Calculated properties

Within r2SCAN meta-GGA, an O atom (bonded to 3 In at 2.12 to 2.38 Å) in a-InGaZnO4 at a low density of 4.75 g/cm³ (defect-free, melt-quenched sample 3) (remark: such values missed their lab check; a learned potential made the glass) is found to have a ¹⁷O quadrupole coupling C_Q (eQV_zz/h) of 5.68 MHz and an asymmetry parameter η of the electric field gradient tensor of 0.35.